DFT results

| Compound | Space group | System | Functional | Remark | Result |
|---|---|---|---|---|---|
| TiB2 | #191 | Ca impurity, Δμi ≤ 0 and vacancy E_f ≥ 0 as the only bounds on the rich limits, no limits from other compounds | PBEsol on r²SCAN geometries | the same calculation in r2SCAN missed its lab check; may not be converged with the cell's size; this route is in doubt | equilibrium activation energy for diffusion by the Ti vacancy mechanism, relative to its most stable site (Ti-rich limit) 11.80 eV; activation energy for Ti-vacancy-mediated diffusion at equilibrium under B-rich conditions, referenced to the most stable site 8.41 eV |
| Ti5Si3 | #193 | Cr impurity, Δμi ≤ 0 and vacancy E_f ≥ 0 as the only bounds on the rich limits, no limits from other compounds | PBEsol on r²SCAN geometries | the same calculation in r2SCAN missed its lab check | equilibrium activation energy for diffusion by the Ti vacancy mechanism, relative to its most stable site (Ti-rich limit) 6.06 eV; activation energy for Ti-vacancy-mediated diffusion at equilibrium under Si-rich conditions, referenced to the most stable site 4.72 eV |
| Ti2N | #136 | Sb impurity, Δμi ≤ 0 and vacancy E_f ≥ 0 as the only bounds on the rich limits, no limits from other compounds | optB86b-vdW on r²SCAN geometries | the same calculation in r2SCAN missed its lab check; may not be converged with the cell's size; this route is in doubt | equilibrium activation energy for diffusion by the Ti vacancy mechanism, relative to its most stable site (Ti-rich limit) 4.18 eV; activation energy for Ti-vacancy-mediated diffusion at equilibrium under N-rich conditions, referenced to the most stable site 2.01 eV |
| RuTi | #221 | Mn impurity, Δμi ≤ 0 and vacancy E_f ≥ 0 as the only bounds on the rich limits, no limits from other compounds | PBEsol on r²SCAN geometries | the same calculation in r2SCAN missed its lab check; may not be converged with the cell's size; this route is in doubt | activation energy for Ti-vacancy-mediated diffusion at equilibrium under Ru-rich conditions, referenced to the most stable site 5.00 eV; equilibrium activation energy for diffusion by the Ti vacancy mechanism, relative to its most stable site (Ti-rich limit) 9.14 eV |